At the TASK level, near-interface Hf_In in an a-HfO2/a-In3GaZn2O8 stack (1.5 Å from interface 1 in a-In3GaZn2O8, coordinated by 5 O) (remark: one site in one model; shallow levels aren't counted) shows a charge state stable throughout the band gap of amorphous In3GaZn2O8 of 1 e.

According to TASK, near-interface In_Al in an a-Al2O3/a-In3GaZn2O8 stack (5.3 Å from interface 1 in a-Al2O3, coordinated by 5 O) (remark: one site in one model; shallow levels aren't counted) has a charge state stable throughout the band gap of amorphous In3GaZn2O8 of 0.00 e.